DFT results

SrWO4 [C2/c], Lu substituting for Sr, 1 in 4 by WC (remark: doubtful: it includes the strain energy of another functional's geometry) => substitutional energy 1.10 eV